At the r2SCAN with spin–orbit coupling level, C6H16Cl4N2O4Pd (P-1) shows a valence-band spin splitting Δv of 0.00 meV, a VB spin-splitting coefficient α of 0.00 eV Å, a conduction band spin-splitting energy of 0.00 meV and a conduction-band spin-splitting constant α of 0.00 eV Å.

At the r2SCAN with spin–orbit coupling level, C17H16Cl2N2 (P-1) shows a valence-band spin splitting Δv of 0.00 meV, a VB spin-splitting coefficient α of 0.00 eV Å, a conduction band spin-splitting energy of 0.00 meV and a conduction-band spin-splitting constant α of 0.00 eV Å.

According to r2SCAN with spin–orbit coupling, Li2RbS4Sb (I-42m) has a valence-band spin splitting Δv of 18 meV and a conduction band spin-splitting energy of 0.00 meV.

According to r2SCAN with spin–orbit coupling, N6SiSr7 (Pbcn) has a valence-band spin splitting Δv of 0.00 meV, a VB spin-splitting coefficient α of 0.00 eV Å, a conduction band spin-splitting energy of 0.00 meV and a conduction-band spin-splitting constant α of 0.00 eV Å.

At the r2SCAN with spin–orbit coupling level, Na2P2Si (Ibam) shows a valence-band spin splitting Δv of 0.00 meV, a VB spin-splitting coefficient α of 0.00 eV Å, a conduction band spin-splitting energy of 0.00 meV and a conduction-band spin-splitting constant α of 0.00 eV Å.

According to r2SCAN with spin–orbit coupling, pseudowollastonite-type barium metagermanate (C2/c) has a valence-band spin splitting Δv of 0.00 meV, a VB spin-splitting coefficient α of 0.00 eV Å, a conduction band spin-splitting energy of 0.00 meV and a conduction-band spin-splitting constant α of 0.00 eV Å.

At the r2SCAN with spin–orbit coupling level, C16H11NO2 (P-1) shows a valence-band spin splitting Δv of 0.00 meV, a VB spin-splitting coefficient α of 0.00 eV Å, a conduction band spin-splitting energy of 0.00 meV and a conduction-band spin-splitting constant α of 0.00 eV Å.

At the r2SCAN with spin–orbit coupling level, GaLa2N3 (C2/c) shows a valence-band spin splitting Δv of 0.00 meV, a VB spin-splitting coefficient α of 0.00 eV Å, a conduction band spin-splitting energy of 0.00 meV and a conduction-band spin-splitting constant α of 0.00 eV Å.

According to r2SCAN with spin–orbit coupling, CsAgTc2O8 (C2/m) has a valence-band spin splitting Δv of 0.00 meV, a VB spin-splitting coefficient α of 0.00 eV Å, a conduction band spin-splitting energy of 0.00 meV and a conduction-band spin-splitting constant α of 0.00 eV Å.

At the r2SCAN with spin–orbit coupling level, Cd3In2Br8 (C2/m) shows a valence-band spin splitting Δv of 0.00 meV, a VB spin-splitting coefficient α of 0.00 eV Å, a conduction band spin-splitting energy of 0.00 meV and a conduction-band spin-splitting constant α of 0.00 eV Å.

At the r2SCAN with spin–orbit coupling level, BaP2 (Pc) shows a valence-band spin splitting Δv of 0.00 meV and a conduction band spin-splitting energy of 0.00 meV.

According to r2SCAN with spin–orbit coupling, Fr2(O2)F6 (P1) has a valence-band spin splitting Δv of 2 meV and a conduction band spin-splitting energy of 3 meV.